Calculated properties

1. SrZn2InGe (space group I4mm): r2SCAN interband imaginary permittivity ε″ at 3 eV 17, interband imaginary permittivity ε″ at 5 eV 5.4